Simulation summary

[LDA] monoclinic ordered AlSe0.5S0.5 [P2/m, #10]: mean electron mass = 0.39 electron masses
[PBEsol] tetragonal NaCd2GaS4 [I-42m, #121]: mean electron mass = 0.18 electron masses